Calculated properties

SiCH3 adsorbed on Ni/Si-terminated NiSi(111) was studied in rev-vdW-DF2, where its shortest bond from adsorbate Si to surface Si equals 2.38 Å, its shortest bond from adsorbate Si to surface Ni equals 2.53 Å, its C-H bond length within the adsorbate equals 1.10 Å and its C-Si bond length within the adsorbate equals 1.89 Å.
cyclo[CH(SiI)CHCHCHCH] adsorbed on Si-terminated tetragonal WSi2(112) was studied in rev-vdW-DF2, where its shortest bond from adsorbate Si to surface Si equals 2.35 Å, its shortest bond from adsorbate Si to surface W equals 2.57 Å, its shortest bond from adsorbate C to surface Si equals 1.95 Å, its I-Si bond length within the adsorbate equals 2.54 Å, its Si-C bond length within the adsorbate equals 1.94 Å and its longest C-C bond length within the adsorbate equals 1.56 Å.
SiH2 adsorbed on Si-terminated tetragonal MoSi2(112) was studied in rev-vdW-DF2, where its shortest bond from adsorbate Si to surface Si equals 2.27 Å, its shortest bond from adsorbate Si to surface Mo equals 2.61 Å and its Si-H bond length within the adsorbate equals 1.50 Å.
the SiBrCl/TiSi2(021) adsorption system (C49 phase, Si outermost layer, axes ordered a < c < b) was studied in rev-vdW-DF2 (remark: some starts fell apart, so it may be short-lived), where its shortest bond from adsorbate Si to surface Si equals 2.39 Å, its Cl-Si bond length within the adsorbate equals 2.09 Å and its Si-Br bond length within the adsorbate equals 2.28 Å.
SiH2(NEt2)2 adsorbed on bare Si(100), with buckled dimers (p(2×2)) (coverage 0.42 per nm², intact) was studied in r2SCAN+rVV10 (remark: partly dissociated, with a bond stretched by over 18%; at best metastable, as a reacted form is lower in r2SCAN+rVV10), where its shortest bond from adsorbate Si to surface Si equals 2.38 Å, its shortest bond from adsorbate N to surface Si equals 1.88 Å, its largest change in Si-N bond length on adsorption equals 0.434 Å, its largest change in C-N bond length on adsorption equals 0.041 Å and its largest change in Si-H bond length on adsorption equals -0.010 Å.
Within rev-vdW-DF2, Si2 on Si-terminated TaSi2(10-12) (remark: the surface itself rearranges) is found to have a shortest bond from adsorbate Si to surface Si of 2.33 Å, a shortest bond from adsorbate Si to surface Ta of 2.56 Å and a Si-Si bond length within the adsorbate of 2.33 Å.
SiH on Si-terminated NiSi2(111) was studied in rev-vdW-DF2, where its shortest bond from adsorbate Si to surface Si equals 2.38 Å, its shortest bond from adsorbate Si to surface Ni equals 2.42 Å and its Si-H bond length within the adsorbate equals 1.51 Å.
Within rev-vdW-DF2, SiH3SiH on Si-terminated NbSi2(10-12) is found to have a shortest bond from adsorbate Si to surface Si of 2.30 Å, a shortest bond from adsorbate Si to surface Nb of 2.64 Å, a shortest bond from adsorbate H to surface Nb of 1.89 Å, a longest Si-H bond length within the adsorbate of 1.73 Å and a Si-Si bond length within the adsorbate of 2.48 Å.
SiH3SiH2 adsorbed on Si-precovered Ir(111) with 7.8 Si atoms per nm² (1.03 nm² cell) was studied in rev-vdW-DF2, where its shortest bond from adsorbate Si to surface Si equals 2.34 Å, its longest Si-H bond length within the adsorbate equals 1.50 Å and its Si-Si bond length within the adsorbate equals 2.36 Å.
SiCl2CH3 on the Si-terminated PtSi(011) surface (axes b < a < c) was studied in rev-vdW-DF2, where its shortest bond from adsorbate Si to surface Si equals 2.35 Å, its C-H bond length within the adsorbate equals 1.10 Å, its C-Si bond length within the adsorbate equals 1.86 Å and its Si-Cl bond length within the adsorbate equals 2.08 Å.
SiClI on Si-terminated Mo3Si(110) was studied in rev-vdW-DF2, where its shortest bond from adsorbate Si to surface Si equals 2.38 Å, its shortest bond from adsorbate Si to surface Mo equals 2.46 Å, its shortest bond from adsorbate I to surface Mo equals 2.96 Å, its Cl-Si bond length within the adsorbate equals 2.09 Å and its Si-I bond length within the adsorbate equals 2.63 Å.
SiH3SiH adsorbed on Si-terminated HfSi(210) (axes b < c < a) was studied in rev-vdW-DF2 (remark: an adsorbate has partly split), where its shortest bond from adsorbate Si to surface Si equals 2.40 Å, its shortest bond from adsorbate Si to surface Hf equals 2.65 Å, its shortest bond from adsorbate H to surface Hf equals 2.00 Å, its longest Si-H bond length within the adsorbate equals 1.65 Å and its Si-Si bond length within the adsorbate equals 2.71 Å.
SiF adsorbed on Si-precovered Mo(110) with 14.3 Si atoms per nm² (1.12 nm² cell) was studied in rev-vdW-DF2, where its shortest bond from adsorbate Si to surface Si equals 2.33 Å and its F-Si bond length within the adsorbate equals 1.61 Å.
SiCH2CHCH2 on Si-terminated CoSi2(111) was studied in rev-vdW-DF2, where its shortest bond from adsorbate Si to surface Si equals 2.45 Å, its shortest bond from adsorbate Si to surface Co equals 2.48 Å, its longest C-H bond length within the adsorbate equals 1.10 Å, its longest C-C bond length within the adsorbate equals 1.48 Å and its C-Si bond length within the adsorbate equals 1.94 Å.
atomic Si adsorbed on Si-terminated ZrSi2(021) (axes c < a < b) was studied in rev-vdW-DF2, where its shortest bond from adsorbate Si to surface Si equals 2.29 Å and its shortest bond from adsorbate Si to surface Zr equals 3.04 Å.
SiH3SiH2* on Co/Si-terminated CoSi(100) with Si* preadsorbed at 12.8 nm⁻² (1.17 nm² cell) was studied in rev-vdW-DF2, where its shortest bond from adsorbate Si to surface Si equals 2.36 Å, its Si-H bond length within the adsorbate equals 1.50 Å and its Si-Si bond length within the adsorbate equals 2.35 Å.